* (111)-oriented Mo coated with Mo by thermal ALD (Mo(EtBz)2, then O2, then H2), doses: 10 Pa for 2 s then 100 Pa for 10 s then 100 Pa for 10 s, with 5 s purges, PhEt: ethylbenzene: a mean-field microkinetic model on RPBE//rev-vdW-DF2 (worse than guessing on published processes) (remark: this model missed its lab check; the precursor already loosens a ligand as it lands; the model has no sink for the precursor's carbon, so any that stays limits growth; saturation is unsure, as dense layers rebuild the surface; no growth of Mo, with solid Mo4O11 favoured; that may be false, as this functional puts deposition too far uphill; the outcome rests on a by-product's vapour pressure, which is very unsure) net growth per cycle (GPC) of Mo at 300 °C -0.10 atoms/nm²